Simulation summary

compound & symmetry & case & theory & remark & solute–vacancy binding energy (positive = attractive) [eV] \\
\hline
MoC & P-6m2, no. 187 & vacancy-mediated migration of Al, on Mo's site, paired with a vacancy of Mo & PBEsol on r²SCAN geometries & not checked against measurements & 0.42 \\
TiSi2 & Fddd, no. 70 & vacancy-mediated migration of W, on Ti's site, paired with a vacancy of Ti, axes a < b < c & optB86b-vdW on r²SCAN geometries & not checked against measurements & 0.10 \\